Cs5RbPtTe2 in Amm2 was studied in HSE06, where its computed min. direct gap equals 2.38 eV.
BaBeNH3 in Pnma was studied in r2SCAN, where its crystal density equals 3.70 g cm⁻³ and its E_coh equals 3.60 eV/atom.